First-principles data

crystal & system & method & remark & result \\
\hline
a-Ta$_{2}$O$_{5}$ (4.7 OH/nm²) & reaction HfCp2Me2 → Hf(C5H5)2Me* + Me* (HfCp2Me2 = bis(cyclopentadienyl)dimethylhafnium), simulation cell cross-section 1.27 nm² & rev-vdW-DF2//r2SCAN+rVV10 & not checked against measurements; one patch of a glass that a learned potential made; the slab has a lower form & E(adsorbed products) − E(separated reactants) -1.30 eV \\
the reaction CCHCHCHC* → CHCHCHC* + C* on Ru(0001) precovered with 3.9 N per nm² & 1.02 nm² cell & RPBE//rev-vdW-DF2 & not checked against measurements; the layer rearranges into a higher form than its reference, and a lower one may exist; the search may have missed a lower arrangement of the layer & reaction energy for separately adsorbed reactants and products 1.22 eV \\
SiHF* → SiF* + H* on the Si-terminated tetragonal MoSi$_{2}$(112) surface & - & RPBE//rev-vdW-DF2 & not checked against measurements; the surface itself rearranges & reaction energy for separately adsorbed reactants and products -0.17 eV \\
*Ir(CH$_{2}$CHCH$_{2}$)(CO)$_{3}$ + *O → *Ir(CH$_{2}$CHCH)(CO)$_{3}$ + *OH on Ir(111) & - & optB88-vdW//rev-vdW-DF2 & this method puts whole depositions too far uphill; a bond is so stretched that an adsorbate may be little more than its pieces; a ligand is bound by another atom than usual & reaction energy for separately adsorbed reactants and products 0.29 eV \\
otherwise clean (10$\bar{1}$0)-oriented GaN surface & reaction H* + H* → H2(g) (recombinative desorption) at two bonded surface atoms (Al-H and N-H), periodic surface cell, 1.32 nm² & rev-vdW-DF2//r2SCAN+rVV10 & not checked against measurements & reaction energy to the separated products 1.58 eV; ΔE(ads. products), pre-desorption reaction energy 1.38 eV; energy required to desorb the gaseous product 0.20 eV \\
fluorine-doped silicate glass (SiOF) with 7 at% F (Si$_{36}$F$_{8}$O$_{68}$ supercell) & reaction Si-O + NH3 → Si-NH2 + H-O of one molecule with one Si-O bond, local geometry of one site picked for low-energy transition and final states: 1.63 Å bond from the attacked Si (4 O ligands) to the leaving O (bound to 2 Si, 123° apart) & PBE0-D3(BJ) on r2SCAN+rVV10 geometries & the same calculation in r2SCAN+rVV10 missed its lab check on reaction energies; the glass is a bond-switching model & reaction energy relative to the gas-phase molecule and the pristine glass (negative = exothermic) -0.05 eV \\
the reaction AlBr2Cl* → AlBrCl* + Br* on Al-terminated Al3Ti(110) & - & optB88-vdW//rev-vdW-DF2 & this method puts whole depositions too far uphill & reaction energy for separately adsorbed reactants and products 0.12 eV \\
*CH$_{2}$NH → *CH$_{2}$ + *NH on the Si-terminated (111) facet of NiSi$_{2}$ & - & r2SCAN+rVV10//rev-vdW-DF2 & not checked against measurements & reaction energy for separately adsorbed reactants and products 0.60 eV \\
clean tungsten (110) surface & reaction triazole → C2H2N3* + H* (by C-H scission; triazole = 1,2,4-triazole), simulation cell cross-section 1.13 nm² & optB88-vdW//r2SCAN+rVV10 & not checked against measurements & E(adsorbed products) − E(separated reactants) -2.32 eV \\
elementary step CH$_{3}$NHCCH$_{2}$* + * → CH$_{2}$CNHCH$_{2}$* + H* on Ni(111) & - & r2SCAN+rVV10//rev-vdW-DF2 & not checked against measurements & reaction energy for separately adsorbed reactants and products 0.08 eV \\
Nb–H bond cleavage in adsorbed NbH, leaving Nb* and H*, on NbSi$_{2}$(10$\bar{1}$2) with Si termination & - & optB88-vdW//rev-vdW-DF2 & this method puts whole depositions too far uphill; the surface itself rearranges & reaction energy for separately adsorbed reactants and products -0.04 eV \\
elementary step NH$_{3}$* + * → NH$_{2}$* + H* on Mo(110) & - & r2SCAN+rVV10//rev-vdW-DF2 & not checked against measurements & reaction energy for separately adsorbed reactants and products -0.90 eV \\
CHC* decomposition to C2* + H* on the Si termination of C49-TiSi$_{2}$(021) in the a < c < b cell setting & - & RPBE//rev-vdW-DF2 & not checked against measurements & reaction energy for separately adsorbed reactants and products 0.35 eV \\
a-HfO$_{2}$ (6.7 OH/nm²) & reaction O-H* + MoCl5 → O-MoCl4* + HCl at a full inhibitor layer of bis(dimethylamino)dimethylsilane (bound by SiMe2(NMe2)2 + H* → SiC4H12N* + C2H7N; 1.7 per nm²), simulation cell cross-section 1.19 nm² & HSE06-D3(BJ)//r2SCAN+rVV10 & not checked against measurements; includes a rearrangement of the surface; one patch of a glass that a learned potential made & reaction energy between isolated reactants and isolated products -0.36 eV \\
reaction Sc(cyclo[CCHCHCHCH])* → Sc* + cyclo[CCHCHCHCH]* on Al/Sc-terminated Al3Sc(111) precovered with 13.8 Al per nm² & cell cross-section 1.16 nm^2 & RPBE//rev-vdW-DF2 & this method puts whole depositions too far uphill; the surface itself rearranges & reaction energy for separately adsorbed reactants and products 2.34 eV \\
bond scission in Mo(NH$_{3}$)Cl$_{3}$* to give MoCl$_{3}$* and NH$_{3}$* on a β-Mo$_{2}$N(001) slab terminated by Mo and N atoms & - & optB88-vdW//rev-vdW-DF2 & this method puts whole depositions too far uphill; the program warned about an electronic state & reaction energy for separately adsorbed reactants and products 0.12 eV \\
cyclo[CH$_{2}$CH$_{2}$CH$_{2}$CH$_{2}$CH]* → cyclo[CH$_{2}$CH$_{2}$CH$_{2}$CHCH]* + H* on Ni-terminated δ-Ni$_{2}$Si(100) (axes b < a < c) & - & rev-vdW-DF2 & not checked against measurements & reaction energy for separately adsorbed reactants and products -0.32 eV \\
elementary step CH$_{3}$N(CH$_{3}$)CHCN(CH$_{3}$)CH$_{3}$* + * → CH$_{3}$N(CH$_{2}$)CHCN(CH$_{3}$)CH$_{3}$* + H* on Co(0001) & - & optB88-vdW//rev-vdW-DF2 & not checked against measurements & reaction energy for separately adsorbed reactants and products -0.01 eV \\
Cl-passivated Si(100)-2×1 with each dimer atom bonded to one Cl & reaction BuSH → SBu* + H* (by S-H scission, opening one of the surface's Si-Si bonds; BuSH = butanethiol), simulation cell cross-section 1.18 nm² & rev-vdW-DF2//r2SCAN+rVV10 & not checked against measurements & E(adsorbed products) − E(separated reactants) 0.05 eV \\
dissociation of adsorbed Al(CH$_{3}$CH(CH$_{2}$)CH$_{3}$)(Me-amd) into Al(CH$_{3}$CH(CH$_{2}$)CH$_{3}$)* and Me-amd* on Al/Ir-terminated IrAl(110) & Me-amd: N,N'-dimethylacetamidinate & r2SCAN+rVV10//rev-vdW-DF2 & this method puts whole depositions too far uphill & reaction energy for separately adsorbed reactants and products -0.02 eV \\
the reaction CF2C(O)O* → CFC(O)O* + F* on Cu(111) & - & rev-vdW-DF2 & not checked against measurements & reaction energy for separately adsorbed reactants and products 0.12 eV \\
methylated amorphous SiO$_{2}$ as a model for SiOCH, with 2.8 Si–CH$_{3}$ nm⁻² and 1.4 OH nm⁻² & reaction O-H* + Ru(tmm)(CO)3 → O-Ru(CO)3(tmm·H)* (Ru(tmm)(CO)3 = tricarbonyl(trimethylenemethane)ruthenium) at a full inhibitor layer of (dimethylamino)dimethyl(3,3,3-trifluoropropyl)silane (bound by SiMe2(C2H4CF3)(NMe2) + H* → SiC5H10F3* + C2H7N; 0.7 per nm²), simulation cell cross-section 1.45 nm² & r2SCAN+rVV10 & not checked against measurements; includes a rearrangement of the surface; one patch of a glass that a learned potential made; the slab may have a lower form & E(adsorbed products) − E(separated reactants) 0.48 eV \\
reaction Ru(Me-amd)2(CO)* → Ru(Me-amd)2* + CO* on Ru/Si-terminated CsCl-type RuSi(110) & Me-amd: N,N'-dimethylacetamidinate & rev-vdW-DF2 & this method puts whole depositions too far uphill & reaction energy for separately adsorbed reactants and products -0.24 eV \\
Langmuir–Hinshelwood step SiBr* + H* → HBr* + Si* on Si-terminated tetragonal WSi$_{2}$(112) & - & r2SCAN+rVV10//rev-vdW-DF2 & not checked against measurements & reaction energy for separately adsorbed reactants and products 1.56 eV \\
SiOₓ (amorphous, x = 1.75, cell formula Si$_{40}$O$_{70}$) & reaction Si-Si + HF → Si-F + H-Si of one molecule with one Si-Si bond, representative site, bond length 2.32 Å, first shell of attacked Si: 3 O + 1 Si, first shell of leaving Si: 3 O + 1 Si at 104°, 114°, 115° to the bond & PBE0-D3(BJ) on r2SCAN+rVV10 geometries & the same calculation in r2SCAN+rVV10 missed its lab check on reaction energies; the glass is a bond-switching model & reaction energy relative to the gas-phase molecule and the pristine glass (negative = exothermic) -0.68 eV \\
reaction Zn(C2H5)(hfac)* → Zn(hfac)* + C2H5* on Rh(111) & hfac: hexafluoroacetylacetonate & RPBE//rev-vdW-DF2 & this method puts whole depositions too far uphill & reaction energy for separately adsorbed reactants and products 0.09 eV \\
reaction TiBr4* + SiH3* → TiBr3* + SiH3Br* on Si-terminated TiSi(210) (axes b < c < a) & - & rev-vdW-DF2 & this method puts whole depositions too far uphill & reaction energy for separately adsorbed reactants and products -0.07 eV \\
adsorbate-free TiN(100) & reaction H2 → H* + H* (dissociative adsorption), periodic surface cell, 1.16 nm² & RPBE//r2SCAN+rVV10 & not checked against measurements & product energy referenced to the separated reactants 0.96 eV; reaction energy for the lowest-energy site found, from separated reactants to product 0.80 eV \\
splitting of chemisorbed CH$_{3}$CH$_{2}$CH$_{3}$ into adsorbed CH$_{3}$CH$_{2}$CH$_{2}$ and a hydrogen adatom on Si-terminated Mo$_{3}$Si(110) & - & r2SCAN+rVV10//rev-vdW-DF2 & not checked against measurements & reaction energy for separately adsorbed reactants and products 0.18 eV \\
amorphous Si$_{3}$N$_{4}$ surface with 4.3 NH$_{2}$ nm⁻² and 4.3 NH nm⁻² & reaction C2H2N3* + H* → triazole at a full inhibitor layer of 1,2,4-triazole (bound by triazole + NH2* → C2H2N3* + NH3; 3.4 per nm²), simulation cell cross-section 1.16 nm² & rev-vdW-DF2//r2SCAN+rVV10 & r2SCAN+rVV10 missed its lab check on layers' densities and losses; its edge-sharing tetrahedra may be unusually reactive; one patch of a glass that a learned potential made; the slab has a lower form & reaction energy ΔE, products in the adsorbed state 1.67 eV; ΔE$_{rxn}$ to the separated products 3.52 eV; energy of desorption of the volatile product 1.86 eV \\
reaction Ta(N(CH3)2)* → Ta(CH3NCH2)* + H* on N-terminated ε-TaN(10-11) & - & r2SCAN+rVV10//rev-vdW-DF2 & this method puts whole depositions too far uphill & reaction energy for separately adsorbed reactants and products -1.16 eV \\
elementary step HCO* + * → CH* + O* on Pt(111) & - & r2SCAN+rVV10//rev-vdW-DF2 & not checked against measurements & reaction energy for separately adsorbed reactants and products 0.00 eV \\